HSE06 gives the (130) surface plane of C10H8N6Se2Zn (Cmce, No. 64) (top layer H, then HSe, 2 C (out of C4H2N), N, C, CH (out of C4H2N), H, N, Zn, HSe, C3HN (out of C4H2N), N, C, N, C3H2N (out of C4H2N), Se (out of HSe), H, N, Zn, N and HSe, from the bulk band edges) an electron affinity of 3.31 eV.
r2SCAN gives the (110) surface of ZnGa2SiAs4 (I-42m) (ending in ZnSiAs2 over Ga2As2, from the bulk band edges) an electron affinity of 3.98 eV.